Crystal; Space group; Functional; Remark; Magnetic moment [μB/atom]
BaIn2Se4; P4/nbm; r2SCAN; -; 0.00
LiPtF6; R-3; r2SCAN; -; 0.12
Sc2Pt3Ge2; Pbam; r2SCAN; -; 0.00
Ag2BeF4; P-42m; r2SCAN; -; 0.00
BaNi2Sb2; P4/nmm; r2SCAN; -; 0.00
Zr6RuTe2; P-62m; PBE; -; 0.00
Li3SmTl4; Cmcm; r2SCAN; 4f moments left out; 0.00
scandium(III) telluride; Fddd; r²SCAN+rVV10; -; 0.00